Calculated properties

r²SCAN gives the Cd_W defect in hexagonal WC [P-6m2, no. 187] (1 in 18) a lattice constant a of 2.930 Å, a lattice constant c of 2.835 Å, a mean distance from the doped site to its 6 nearest neighbours of 2.355 Å and a change in volume per atom of 1.224 %.

GGA-PBEsol gives the Cu_Fe defect in tetragonal Yb₂FeS₄ [I4₁/amd, no. 141] (1 in 4) a lattice constant a of 7.531 Å and a lattice constant c of 10.66 Å.